First-principles data

* TaRb₂I₂Br₄ (space group Fmmm): r2SCAN+rVV10 shifted to the HSE06 gap index of refraction for a-polarized light (589 nm) 2.15, refractive index nb at 589 nm 2.05, refractive index nc at 589 nm 2.17
* MnCoYBaO₅ (space group Cm): r2SCAN+U DOS at the Fermi level 0.11 per eV per atom
* Ti₄GeC₂Sb (space group P6̄m2): DFT (r2SCAN) unscreened plasma energy of the conduction electrons 4.69 eV, minimum Drude plasma frequency over polarization directions 2.91 eV, lowest volume plasmon energy Ep 17.06 eV, solar absorptivity of the opaque material 44 %, T_vis of a 10 nm film 27 %, hyperbolic spectral bandwidth Δ(ħω) 0.00 eV
* CoNa₂H₅ (space group P4/mmm): DFT (r2SCAN) E_f -0.2 eV/atom
* ZnCuCa₄ (space group P4/mmm): DFT (r2SCAN) principal component of the electric field gradient at the copper site 0.36 ×10²¹ V/m², η of the EFG at Cu 0.00, magnitude of CQ(Cu) 1.92 MHz, highest nuclear quadrupole resonance frequency of copper 0.960 MHz
* NbTlCs₂S₄ (space group C2/m): hybrid DFT (HSE06) computed direct band gap 3.19 eV, computed Eg^SOC 3.06 eV, computed direct gap Eg,dir with spin-orbit coupling included 3.16 eV
* Ir₃SrBa₂O₁₂ (space group Cm): DFT (r2SCAN) ⟨V_Bader⟩(Ba) 24.6 Å^3, ⟨V_Bader⟩(Sr) 15.8 Å^3, ⟨V_Bader⟩(Ir) 10.8 Å^3, ⟨V_Bader⟩(O) 12.6 Å^3
* ScNaB₂O₅ (space group P2₁/c): DFT (r2SCAN) C11 153 GPa, C12 52.6 GPa, C13 38.5 GPa, C22 152 GPa, C23 35.9 GPa, C33 101 GPa
* SnTl₃Br₆ (space group R3̄): r2SCAN+rVV10 volume per atom 35 Å³/atom
* CrTl₃Rb₃Br₈ (space group C2/m): r2SCAN+U+rVV10 electron effective mass along c 1.9 m_e, effective electron mass in the b direction 8.2 m_e, electron effective mass perpendicular to the bc plane 37 m_e
* AlZn₂Ni (space group P6₃/mmc): DFT (r2SCAN) reflectance (λ = 450 nm) 56 %, reflectance (λ = 550 nm) 46 %, reflectance (λ = 633 nm) 46 %, reflectance (λ = 650 nm) 46 %
* TaKSiS₅ (space group P1̄): DFT (r2SCAN) C11 85.7 GPa, C12 4.9 GPa, C13 11.9 GPa, C22 24.6 GPa, C23 19.4 GPa, C33 48.0 GPa
* ordered Cs₁.₅K₀.₅TcO₄ (space group C2/m): DFT (r2SCAN) E_f -1.9 eV/atom
* ScHfZr4Si4 (space group P4/m): DFT (r2SCAN) ρλ along the worst axis 25.5 ×10⁻¹⁶ Ω m², current spin polarisation P 21 %
* C₁₂H₁₂CoN₁₀O₂ (space group P2₁/c): hybrid DFT (HSE06) computed electronic band gap 3.9 eV
* Ce2PuN4 (space group Pbam): r2SCAN shifted to the HSE06 gap index of refraction for a-polarized light (589 nm) 3.35, refractive index nb at 589 nm 2.94, refractive index nc at 589 nm 3.05